[rev-vdW-DF2] HfF4 on an otherwise clean W(110) surface, coverage 0.88 per nm², intact: length of the shortest adsorbate-to-surface Hf-W bond = 2.79 angstrom